DFT results

Within r2SCAN, PtThLi (No. 129) is found to have an enthalpy of formation of -0.91 eV per atom.

RhY6Te2 (No. 189) was studied in r²SCAN+rVV10, where its number of 4d electrons per yttrium atom in filled states equals 2.1, its mean energy of the filled yttrium 4d states measured from the Fermi level equals -1.70 eV, its number of 4d electrons per rhodium atom in filled states equals 8.4, its mean energy of the filled rhodium 4d states measured from the Fermi level equals -2.72 eV, its number of 5s electrons per tellurium atom in filled states equals 1.6 and its mean energy of the filled tellurium 5s states measured from the Fermi level equals -12.53 eV.

Within r2SCAN, Pd3BaS4 (No. 223) is found to have a main component Vzz of the EFG tensor at Ba of 0.00 ×10²¹ V/m², a main component Vzz of the EFG tensor at S of -19.3 ×10²¹ V/m², an EFG asymmetry parameter η at the S site of 0.00, a S quadrupolar coupling constant CQ (absolute value) of 32.4 MHz and a highest pure quadrupole resonance frequency of sulfur of 16.2 MHz.

Pt3Rb2Te4 (No. 69) was studied in HSE06, where its calculated band gap equals 1.39 eV.

Within r²SCAN+rVV10, TaMnTe4 (No. 10) is found to have a cell volume per atom of 27.9 Å³/atom.

Within r²SCAN+rVV10, GdLiFr2Br6 (No. 225) is found to have a mean Bader atomic volume of francium of 42.5 Å^3, a mean Bader atomic volume of lithium of 3.9 Å^3, a mean Bader atomic volume of gadolinium of 16.7 Å^3 and a mean Bader atomic volume of bromine of 38.8 Å^3.

AmSb (Fm-3m) was studied in r²SCAN+rVV10, where its unscreened Drude plasma frequency ħω_p equals 3.59 eV, its lowest plasmon energy ħω_pl equals 10.83 eV, its total solar absorptance of an opaque surface equals 55 %, its VLT (10 nm film) equals 52 % and its mean imaginary part of the interband dielectric function from 800 to 2500 nm equals 13.

PrLaRb2O4 (No. 10) was studied in HSE06 (remark: 4f levels left out), where its calculated minimum vertical gap between the valence and conduction bands equals 4.69 eV.

Within r²SCAN+rVV10, Li3PoO4H (No. 11) is found to have an energy above the ground-state hull of 0.0 meV atom⁻¹, a cohesive energy (E_coh) of 4.02 eV per atom, a mass per unit volume of 4.90 g cm⁻³ and a heat of formation with spin-orbit effects included of -1.621 eV per atom.

silver orthoborate (No. 167) was studied in r2SCAN, where its mean Bader atomic volume of silver equals 18.5 Å^3, its mean Bader atomic volume of boron equals 1.6 Å^3 and its mean Bader atomic volume of oxygen equals 12.7 Å^3.

Within r2SCAN, Ga3Co3Ge (No. 166) is found to have a modulus of rigidity (G) of 76.3 GPa, a Young's modulus of 198 GPa, a Poisson coefficient of 0.30, a mass per unit volume of 8.40 g cm⁻³, a bulk modulus −V(∂P/∂V) of 163 GPa and a universal elastic anisotropy index of 0.50.

Within r²SCAN+rVV10, Bi5InLa2 (No. 65) is found to have a color coordinate L* of 84, an a* coordinate in CIELAB color space of 0.00, a CIELAB yellow-blue coordinate b* of 2 and a metric chroma C*ab of 2.

VSbP2O8 (No. 11) was studied in r²SCAN+U, where its hole band mass in a direction inclined at 4° to [100] equals 23 m_0 and its hole effective mass along b equals 40 m_0.

Tl4OBr2 (No. 11) was studied in r²SCAN+rVV10, where its main component Vzz of the EFG tensor at O equals -0.88 ×10²¹ V/m², its EFG asymmetry parameter η at the O site equals 0.90, its O quadrupolar coupling constant CQ (absolute value) equals 0.542 MHz and its highest pure quadrupole resonance frequency of oxygen equals 0.146 MHz.

C7H7CaNO6 (No. 15) was studied in r²SCAN+rVV10 shifted to the HSE06 gap, where its index of refraction at 589 nm almost perpendicular to the ab-plane equals 1.48, its nb(589 nm) equals 1.81 and its n (λ = 589 nm, E at 3° to a) equals 1.82.

Pu2ThCa3N6 (No. 12) was studied in r2SCAN, where its onset of opposite-spin states below the top of the valence band equals 1.00 eV and its width of the fully spin-polarized energy window above the CBM equals 0.44 eV.

Within r2SCAN, Ga2RhGe (No. 63) is found to have a Rh 4d partial density of states at the Fermi level per eV per Rh atom of 0.19, a Ga 4s partial density of states at the Fermi level per eV per Ga atom of 0.030, a Ga 4p partial density of states at the Fermi level per eV per Ga atom of 0.14, a Ge 4s partial density of states at the Fermi level per eV per Ge atom of 0.036 and a Ge 4p partial density of states at the Fermi level per eV per Ge atom of 0.19.

C9H3BrOS2 (No. 2) was studied in r²SCAN with spin–orbit coupling, where its r²SCAN bandgap including SOC equals 2.05 eV.

Within r2SCAN, PaCe4P5 (No. 87) is found to have an enthalpy of formation of -1.70 eV per atom.

Within r2SCAN, Sn2AgLa3 (No. 62) is found to have a La 5d partial density of states at the Fermi level per eV per La atom of 0.60, a La 4f partial density of states at the Fermi level per eV per La atom of 0.051, an Ag 4d partial density of states at the Fermi level per eV per Ag atom of 0.034, a Sn 5s partial density of states at the Fermi level per eV per Sn atom of 0.006 and a Sn 5p partial density of states at the Fermi level per eV per Sn atom of 0.13.

AlGaTi (No. 141) was studied in r2SCAN, where its resistivity–mean free path product along the worst axis equals 34.1 ×10⁻¹⁶ Ω m².

In2Ni4Y2Ca (No. 12) was studied in r2SCAN, where its mean Bader atomic volume of calcium equals 14.7 Å^3, its mean Bader atomic volume of yttrium equals 16.8 Å^3, its mean Bader atomic volume of nickel equals 20.0 Å^3 and its mean Bader atomic volume of indium equals 24.9 Å^3.

Within r2SCAN, Ga2Au8Y (No. 12) is found to have an absorption cross section per unit volume of a small sphere in water from 400 to 700 nm of 18 μm²/μm³ and an absorption cross section per unit volume of a small sphere in water from 700 to 1350 nm of 3.4 μm²/μm³.

Within r²SCAN+U shifted to the HSE06 gap, VPuNaF6 (No. 163) is found to have a long-wavelength index of refraction of 1.57, an optical permittivity ε_opt of 2.46, a refractive index n (λ = 589 nm) of 1.64, a long-wavelength refractive-index anisotropy of 0.035, an optical birefringence at 589 nm of 0.069 and an absorption threshold for vertical transitions at α = 1 μm⁻¹ of 2.76 eV.